Simulation summary

Mg5SSeTe3 (R3m, #160), -0.8% [0001] uniaxial strain by DFT-PBEsol => lowest zone-center optical phonon frequency (negative if imaginary) 25.61 cm^-1, mean high-frequency relative permittivity 5.280, mean long-wavelength refractive index 2.298, birefringence (ne − no) -0.009
BaSrMo2O8 (Pm, #6), ε_biax = +1.6% in the (100) plane, all other strains zero by PET-OMAD-S (machine-learned potential) => lowest zone-center optical phonon frequency (negative if imaginary) 31.99 cm^-1
BAl3N2As2 (Cm, #8) by MACE-MPA-0 (machine-learned potential) => lowest zone-center optical phonon frequency (negative if imaginary) 97.69 cm^-1
S (C2221) by PET-MAD-S 1.6+D3(BJ) (machine-learned potential) => lowest zone-center optical phonon frequency (negative if imaginary) 54.41 cm^-1